When amorphous Zr0.6Al0.4O1.31N0.33 on GaN is calculated with dielectric-dependent PBE0 (remark: a learned potential made the glass), the calculated band-gap energy of the gate insulator is 4.874 eV.
When largely disordered Be3Pd on HfO2, with 7 O/nm² at the interface is calculated with r2SCAN (remark: a learned potential made the glass), the separated-electrode WF is 4.130 eV.
We ran r2SCAN with dielectric-dependent hybrid r2SCAN band edges on the GaN (0001)/Al0.64Ti0.36O1.68 interface (remark: a learned potential made the glass; doubtful; this method failed its lab check) and found that its valence band offset (barrier for holes) is 0.77 eV.
When a CuInS2 (101) [I-42d]/AgAlS2 (101) [I-42d] stack, lattice match 2 is calculated with r2SCAN+rVV10 with HSE06 band edges (remark: this method missed its lab check), the Ev(film) - Ev(substrate) is 0.83 eV and the Ec(film) - Ec(substrate) is -1.18 eV.
We ran r2SCAN with HSE06 band edges on a HfGa3/AlGaN2 (000-1) stack (remark: this method failed its lab check) and found that its Schottky barrier height for electrons is 1.63 eV and its Schottky barrier height for holes is 2.56 eV.
We ran HSE06 with spin–orbit coupling on the In0.8125Al0.1875As0.875Sb0.125/GaSb interface, strained to GaSb (001) and found that its Ec(second layer) - Ec(first layer) is 0.682 eV, its Ev(first layer) - Ev(second layer) is -0.540 eV, its calculated Eg(first layer) is 0.447 eV and its calculated Eg(second layer) is 0.589 eV.
When NbRh3 (110) [Pm-3m] on a BeTe (110) [F-43m] substrate is calculated with r2SCAN+rVV10 with HSE06 band edges (remark: this method failed a lab check: a barrier's change between two metals on one substrate), the Schottky barrier height for electrons is 1.73 eV and the Schottky barrier height for holes is 0.65 eV.
When CdZnTe2 (100) [P-4m2] [zincblende (110)] grown on BaSb2O6 (10-11) [P-31m] is calculated with r2SCAN+rVV10, the interfacial work of separation is 0.39 J/m2, the shortest distance across the interface is 2.26 Å and the interface dipole barrier is 0.13 eV.
When the Al0.5625In0.4375As/In0.5625Ga0.4375As0.75Sb0.25 interface, strained to InP (001) is calculated with HSE06 with spin–orbit coupling, the Ec(second layer) - Ec(first layer) is -0.516 eV, the Ev(first layer) - Ev(second layer) is -0.639 eV, the calculated Eg(first layer) is 1.528 eV and the calculated Eg(second layer) is 0.372 eV.
When Cd3Zr on HfO2 is calculated with r2SCAN with HSE06 band edges (remark: a learned potential made the glass; doubtful), the Schottky barrier height for holes is 4.176 eV.
When VTc (100) [Pm-3m] grown on TiO2 (100) [P42/mnm] is calculated with r2SCAN+rVV10, the shortest distance across the interface is 1.81 Å and the interface dipole barrier is -1.46 eV.
When Pm-3n Nb3Sn(111) on Fm-3m CeO2(111) is calculated with r2SCAN+rVV10, the shortest distance across the interface is 1.97 Å and the interface dipole barrier is -0.69 eV.
When TaSb2 (10-1) [C2/m] grown on GeO2 (10-11) [P3121] is calculated with r2SCAN+rVV10, the shortest distance across the interface is 1.99 Å.
We ran r2SCAN+rVV10 on CuAu(101) on RuO2(100) (rutile structure) and found that its interfacial work of separation is 1.55 J/m2, its work of adhesion (capped at twice the metal surface energy) is 1.55 J/m2, its contact angle is 84 deg and its interface spacing is 1.59 Å.
When W (100) [Im-3m] grown on TiAlN2 (001) [P4/mmm] [rock salt (100)] is calculated with r2SCAN+rVV10, the interfacial work of separation is 3.89 J/m2, the shortest distance across the interface is 2.27 Å and the work function difference (film minus the substrate) is 2.54 eV.
When Y2C (0001) [R-3m] grown on YPtSb (110) [F-43m] is calculated with r2SCAN+rVV10 (remark: this method failed a lab check: work of separation), the interfacial work of separation is 2.25 J/m2.
When W3Cd on amorphous SiO2 is calculated with r2SCAN (remark: a learned potential made the glass), the effective work function of the metal on the dielectric is 3.899 eV, the separated-electrode WF is 3.962 eV and the unrelaxed W_sep is 0.875 J/m2.
When a TiAl/CdS (000-1) stack is calculated with r2SCAN with HSE06 band edges (remark: this method failed a lab check: a barrier's change between two contacts on one III–V crystal; this method failed a lab check: a barrier's change between two nitrides or other such compounds on Si or Ge), the Schottky barrier height for electrons is 0.19 eV and the Schottky barrier height for holes is 1.98 eV.
When Cmcm ZrSi(001) on Pnma TiSi(110) is calculated with r2SCAN+rVV10, the interfacial work of separation is 2.58 J/m2, the shortest distance across the interface is 2.40 Å and the work function difference (film minus the substrate) is -0.52 eV.
We ran r2SCAN+rVV10 on I4/mmm CaO2(001) on Pa-3 MgSe2(100) and found that its interfacial work of separation is 0.37 J/m2, its shortest distance across the interface is 3.06 Å and its interface dipole barrier is -0.03 eV.
When Pm-3m YPd3(110) on I41/amd CaCrO4(101) is calculated with r2SCAN+rVV10, the shortest distance across the interface is 2.26 Å and the interface dipole barrier is -0.21 eV.
When amorphous Zr0.6Ba0.4O1.16N0.29 on GaN is calculated with r2SCAN (remark: a learned potential made the glass), the density of the insulating layer is 4.976 g/cm3 and the optical dielectric constant of the insulator is 4.118.
We ran r2SCAN with hybrid band edges on the 4H-SiC/CaSiO3 interface (remark: a learned potential made the glass) and found that its valence band offset (barrier for holes) is 2.576 eV.
We ran r2SCAN+rVV10 on RuAl (110) on TiN (110) and found that its interfacial work of separation is 3.64 J/m2, its work of adhesion (capped at twice the metal surface energy) is 3.64 J/m2, its contact angle is 70 deg and its interface spacing is 2.15 Å.